First-principles data

According to optB88-vdW//r2SCAN+rVV10, the reaction InMe3 → InMe2* + Me* (InMe3 = trimethylindium) at a full inhibitor layer of butanethiol (bound by BuSH → C4H9S* + ½ H2; 5.6 per nm²), less one molecule per cell, on pristine TiN(100) (1.78 nm² cell) (remark: not checked against measurements; other bonds change too; the inhibitors move aside, over an unknown barrier; the reference layer relaxed to a lower form) has a reaction energy from the separated reactants to the adsorbed products of 0.16 eV.
At the HSE06-D3(BJ)//r2SCAN+rVV10 level, the reaction [C8H17S]* + HfCp(NMe2)3 → NMe2* + [C8H17S]Hf(C5H5)(NMe2)2 (HfCp(NMe2)3 = (cyclopentadienyl)tris(dimethylamido)hafnium) at a full inhibitor layer of 1-octanethiol (bound by OctSH + OH* → C8H17S* + H2O; 4.2 per nm²), less one molecule per cell, on amorphous HfO2 with 6.7 OH per nm² (1.19 nm² cell) (remark: not checked against measurements; one patch of a glass that a learned potential made) shows a reaction energy from the separated reactants to the adsorbed products of -0.47 eV.